{"formula": "hexagonal LuWB₄", "sg": "P6/mmm, #191", "xc": "HSE06", "volume [Å^3/atom]": 9.6}
{"formula": "tetragonal Na₃LaN", "sg": "P4/nmm, #129", "xc": "r2SCAN", "volume [Å^3/atom]": 29.6}
{"formula": "Ti₃InC₂ MAX phase", "xc": "r2SCAN", "volume [Å^3/atom]": 13.4}
{"formula": "rhombohedral K₂Ta₄O₁₁", "sg": "R-3c, #167", "case": "spin polarization neglected", "xc": "r2SCAN", "volume [Å^3/atom]": 12.4}